Simulation summary

Compound & Symmetry & Case & Theory & Remark & Result \\
\hline
Ge3 S1 Se2 Sn1 Te1 & Pm, monoclinic & ordered, space group Pm, 62% unlike pairs & DFT-PBEsol & - & atomic volume 23.5 Å³/atom \\
RuRh$_4$Si$_5$ & Cmmm, orthorhombic & - & vdW-DF2 & doubtful: it includes the strain energy of another functional's geometry & ΔE$_f$ -0.08 eV/atom \\
GaS & Cmcm, orthorhombic & - & rev-vdW-DF2 & doubtful & electron effective mass m* 0.19 m_0 \\
double perovskite Sr$_2$NiWO$_6$ & I4/m, tetragonal & -1% strain applied along the [001] axis & HSEsol & - & magnetic moment per atom 0.20 μB per atom \\